DFT results

We ran BLYP on the IrPd2Zn5(100) surface (I4/mmm) (film thickness 5.8 Å) (remark: doubtful) and found that its density of electronic states g(E) within roughly 0.2 eV on either side of the Fermi level is 0.321 states/eV per atom.

When the Ta4InSe4S4(001) surface (F-43m) (film thickness 15.6 Å) is calculated with r²SCAN, the work function φ is 4.80 eV.

We ran r²SCAN on a neutral Be vacancy defect (site 1 of 2) in C14 Be2W (36-atom host supercell, W-rich regime) and found that its formation energy is 2.56 eV.

When a neutral Se interstitial in Hf2Se3 (P21/m) (30-atom cell, Se-rich) is calculated with PET-MAD-S 1.6+D3(BJ) (machine-learned potential), the formation energy is 1.87 eV.

We ran SCAN+rVV10 on Sb2Te2Se3 (C2/m) and found that its cell volume per atom is 32.7 Å³ per atom.

When Hf2ZrScAl6 (C2) is calculated with PET-OMat-S (machine-learned potential), the Voigt–Reuss–Hill shear modulus is 62.77 GPa, the Young's modulus E in the Hill approximation is 156.1 GPa, the ω_max(Γ) of the simulation cell is 378.6 cm-1, the enthalpy of mixing ΔH_mix from the C2 end members HfZrAl3 and HfScAl3 is 2.251 meV atom⁻¹, the Voigt-Reuss-Hill Poisson ratio ν_VRH is 0.243 and the aggregate compressional wave velocity V_P is 5.629 km/s.

When Sc2Co3Al (R-3m) is calculated with LDA, the density of electronic states g(E) within roughly 0.4 eV on either side of the Fermi level is 1.263 states/eV per atom.

We ran HSE on a Bi atom occupying an Ir lattice site in A15 Nb3Ir (1 in every 8 substituted) (remark: doubtful: it includes the strain energy of another functional's geometry) and found that its substitution energy is 3.05 eV.

We ran PET-OMat-S (machine-learned potential) on the YPd2Zn4(100) surface (P42/mnm) (film thickness 7.3 Å) and found that its γ_surf is 1.21 J m-2.

When the niobium oxide arsenate(100) surface (P4/n) (film thickness 16.5 Å) is calculated with HSE, the calculated energy gap is 4.08 eV.

When Ta2CoAl3 (P63/mmc) is calculated with EAM (force field) (remark: doubtful: it relaxed to a cell whose proportions differ from the given one's by over 8%), the Voigt–Reuss–Hill shear modulus is 33.89 GPa, the Young's modulus E in the Hill approximation is 93.34 GPa, the elastic stiffness c11 is 169.0 GPa, the elastic stiffness c12 is 99.28 GPa, the elastic stiffness c13 is 101.7 GPa and the elastic stiffness c33 is 199.2 GPa.

We ran rigid-ion Morse (force field) on the SrCaO2(110) surface (P4/mmm) (film thickness 7.4 Å) and found that its γ_surf is 0.62 J m-2.

When the (100) surface of PdAu2Sn6 (C2/m) (15.1 Å film) is calculated with vdW-DF-cx (remark: doubtful: it includes the strain energy of another functional's geometry), the γ_surf is 0.88 J m-2.

We ran r2SCAN+rVV10 on Ta2RuNiSi2 (R3m) (remark: doubtful) and found that its CBM effective mass is 0.25 mₑ.

We ran HSE on a Zn atom occupying an In lattice site in Mg3HfIn4 (C2/m) (1 in every 16 substituted) and found that its substitution energy is 0.03 eV.

We ran r2SCAN+D3(BJ) on the ZnGePAs(010) surface (Cc) (film thickness 11.8 Å) and found that its E_vac − E_CBM is 4.56 eV.

When Ti2NiPtAl10 (I4/mmm) is calculated with EAM (force field) (remark: doubtful: it relaxed to a cell whose proportions differ from the given one's by over 8%), the elastic Debye temperature θ_D is 292.5 K.

When a two-dimensional crystal of TeAsCl (P63mc) (3L) is calculated with LDA (remark: doubtful), the work function φ is 7.18 eV.

We ran GGA-PBEsol on a neutral In antisite on the Sc site (next to 2 In and 10 Sc) in Sc7In (Fm-3m) (32-atom host supercell, Sc-rich regime) and found that its formation energy is 0.20 eV.

We ran r²SCAN on a Cl atom occupying a S lattice site in Hf4SeS (P-6m2) (1 in every 4 substituted) and found that its density of electronic states g(E) within roughly 0.4 eV on either side of the Fermi level is 0.518 states/eV per atom.

When a sheet of Hf2ZrSnS8 (C2/m) (1 layer) is calculated with r2SCAN+D3(BJ)-ATM+SOC, the hole effective mass (harmonic mean over directions) is 0.369 mₑ.

We ran PBEsol+SOC on Ti4CrWGa4 (P4/m) and found that its density of electronic states g(E) within roughly 0.4 eV on either side of the Fermi level is 0.680 states/eV per atom, its maximum local spin moment is 2.823 μB and its largest absolute orbital contribution to an atom's magnetic moment is 0.027 μB.

We ran PET-OMat-S (machine-learned potential) on the Nb7Mn6(10-11) surface (R-3m) (film thickness 4.2 Å) and found that its γ_surf is 2.65 J m-2.

When the SrPt2As2(010) surface (P21/c) (film thickness 4.5 Å) is calculated with mBEEF (remark: doubtful: it includes the strain energy of another functional's geometry), the γ_surf is 0.60 J m-2.